DFT results

B2GP-PLYP-D3(BJ)//ωB97X-D3(BJ) predicts that gaseous Ga(OMe)3 (name: trimethoxogallium) (remark: not checked against measurements) has an ionization energy without geometry relaxation of 10.09 eV, an IP_ad (cation rearranges during geometry optimization) of 8.85 eV, an electron affinity E(optimized neutral) − E(optimized anion) of 0.66 eV and an E(neutral) − E(anion) at the anion's equilibrium geometry of 1.86 eV.

HSE06 on r2SCAN geometries predicts that an O atom (bonded to 1 In and 3 Zn at 1.94 to 2.23 Å) in amorphous phase of InGaZnO$_4$ (3 K/ps quench) (defect-free, quenched sample 8) (remark: such values missed their lab check; a learned potential made the glass) has a C_Q (e²qQ/h) of ¹⁷O of -2.31 MHz.

scalar-relativistic Hartree-Fock predicts that a single gas-phase pair of neutral Sc and Zr atoms (lowest electronic state found, head-on collision, by centre-of-mass energy) (remark: not checked against measurements) has a closest-approach distance at 3000 eV of 0.3904 Å.

transition-state theory on rev-vdW-DF2//r2SCAN+rVV10 gives the reaction HfCp(NMe2)3 → Hf(C5H5)(NMe2)2* + NMe2* (HfCp(NMe2)3 = (cyclopentadienyl)tris(dimethylamido)hafnium) at a full inhibitor layer of iodoethane (bound by EtI → C2H4* + I* + ½ H2; 2.5 per nm²) on bare Ru(0001) (1.57 nm² cell, gas at 10 Pa) (remark: not checked against measurements; from a constrained structure, not a true saddle; the final products' energy is unknown; the inhibitors move aside, over an unknown barrier; with estimated vibrations) a log10 of the net turnover frequency in s⁻¹ at 150 °C, neglecting competing reactions of -29.5, a log10 of the net turnover frequency in s⁻¹ at 250 °C, neglecting competing reactions of -25.2 and a log10 of the net turnover frequency in s⁻¹ at 350 °C, neglecting competing reactions of -22.3.

ωB97M-V//ωB97X-D3(BJ) gives the gas-phase dissociative electron attachment e⁻ + MoO2Cl(NEt2) → MoO2Cl + NEt2⁻ (remark: not checked against measurements) a 0 K thermochemical limit for the reaction of 2.89 eV.

PBE0-D3(BJ)/SMD//B3LYP-D4 with no outer waters and a literature proton hydration energy predicts that the aqueous acid–base equilibrium [Hf(HO$_2$)(OH)$_3$(H$_2$O)$_2$] ⇌ H⁺ + [Hf(O$_2$)(OH)$_3$(H$_2$O)$_2$]⁻ (ligand, in any protonation state: peroxide) (remark: the same calculation in ωB97M-V/SMD missed its lab check; the method's mean absolute error on like measurements is 4.1 log units) has a pK_a at 25 °C of 7.6.

HSE06 (partly with r2SCAN force constants) + T-matrix and Boltzmann transport predicts that As at an interstitial site (As$_{i}$) in cubic diamond (C) (charge +1, 2 unpaired electrons, no free-carrier scattering) (remark: the same calculation in r2SCAN missed its lab check on dopants that give free carriers; leaves out scattering by the defect's spin or reorientation; from a small supercell, whose images affect the defect strongly) has a n$_{defect}$ for a 10% reduction in κ$_L$ at room temperature of 6.9e+17 per cm³ and a n$_{defect}$ for a 50% reduction in κ$_L$ at room temperature of 1e+19 per cm³.

harmonic transition-state theory on rev-vdW-DF2 predicts that the reaction CH3NH2* → CH3* + NH2* on Ni/Si-terminated NiSi(010) (axes b < a < c) (remark: this method missed its lab check on barriers) has a log10 of the forward rate constant in s⁻¹ at 200 °C of -5.9, a log10 of the forward rate constant in s⁻¹ at 300 °C of -2.5, a log10 of the forward rate constant in s⁻¹ at 400 °C of 0.0, a log₁₀(k_−1/s⁻¹), reverse step, per site with θ = 1 for each reacting adsorbate, T = 300 °C of -10.3 and a reactive sticking coefficient at 300 °C (log10) of -7.5.